Calculated properties

Task: estimate the DFT (r2SCAN) result for Na₂CdSiSe₄ (I-42m, tetragonal).
Answer: average electron effective mass 0.23 m0

Q: What does DFT (r2SCAN) give for Rb₂InBr₅ (P4/mmm, tetragonal)?
A: The average electron effective mass is 0.49 m0.